{"formula": "ordered Hf0.6Zr0.4N (0 1 0) surface", "sg": "Immm", "case": "9.0 Å film", "xc": "DFT (r2SCAN)", "density of states within about 0.2 eV of the Fermi energy [states/eV per atom]": 0.434}